{"formula": "monoclinic Eu₂SiS₄", "sg": "No. 11", "xc": "DFT-r2SCAN", "density [g/cm^3]": 4.63, "formation energy with respect to competing phases [meV/atom]": -26, "cohesive energy per atom [eV atom⁻¹]": 4.75, "expt.": "density = 4.563 g/cm³ (monoclinic, 100 K, calculated from X-ray cell)"}
{"formula": "LaPt6B2", "sg": "R-3m", "xc": "DFT-r2SCAN", "density [g/cm^3]": 15.58, "formation energy with respect to competing phases [meV/atom]": 28, "cohesive energy per atom [eV atom⁻¹]": 6.31, "N(EF) [per eV per atom]": 0.34}
{"formula": "monoclinic ordered SnTe₀.₂₅S₀.₇₅", "sg": "No. 6", "xc": "DFT-r2SCAN", "density [g/cm^3]": 5.21, "formation energy with respect to competing phases [meV/atom]": 29, "cohesive energy per atom [eV atom⁻¹]": 3.42}
{"formula": "tetragonal RbLiHgTe₂", "sg": "No. 119", "xc": "r²SCAN+rVV10", "density [g/cm^3]": 5.77, "formation energy with respect to competing phases [meV/atom]": -32, "cohesive energy per atom [eV atom⁻¹]": 2.52}
{"formula": "triclinic Pd₇Au₄Cd", "sg": "No. 2", "xc": "DFT-r2SCAN", "density [g/cm^3]": 14.17, "formation energy with respect to competing phases [meV/atom]": -4, "cohesive energy per atom [eV atom⁻¹]": 3.80, "N(EF) [per eV per atom]": 0.52}
{"formula": "Ca2HgZnS4", "sg": "I-4", "xc": "DFT-r2SCAN", "density [g/cm^3]": 3.73, "formation energy with respect to competing phases [meV/atom]": 199, "cohesive energy per atom [eV atom⁻¹]": 3.57}
{"formula": "tetragonal Nd₂Ru₃IrB₄", "sg": "No. 115", "xc": "DFT-r2SCAN", "density [g/cm^3]": 8.97, "formation energy with respect to competing phases [meV/atom]": 46, "N(EF) [per eV per atom]": 0.42}
{"formula": "orthorhombic Pd₅Ga₃", "sg": "No. 55", "xc": "DFT-r2SCAN", "density [g/cm^3]": 10.57, "formation energy with respect to competing phases [meV/atom]": 13, "cohesive energy per atom [eV atom⁻¹]": 4.26, "N(EF) [per eV per atom]": 0.39}
{"formula": "rhombohedral Cu₃Pt₃S₈", "sg": "No. 166", "xc": "DFT-r2SCAN", "density [g/cm^3]": 6.78, "formation energy with respect to competing phases [meV/atom]": 8, "cohesive energy per atom [eV atom⁻¹]": 4.13, "N(EF) [per eV per atom]": 0.21}
{"formula": "orthorhombic Sn₃Se₄", "sg": "No. 55", "xc": "DFT-r2SCAN", "density [g/cm^3]": 5.17, "formation energy with respect to competing phases [meV/atom]": 24, "cohesive energy per atom [eV atom⁻¹]": 3.26}
{"formula": "monoclinic Ba₃RuO₆", "sg": "No. 14", "xc": "DFT-r2SCAN", "density [g/cm^3]": 6.06, "formation energy with respect to competing phases [meV/atom]": 57, "cohesive energy per atom [eV atom⁻¹]": 5.21}
{"formula": "Cs2KMoBr6", "sg": "Fm-3m", "xc": "r²SCAN+U+rVV10", "density [g/cm^3]": 4.04, "formation energy with respect to competing phases [meV/atom]": 15}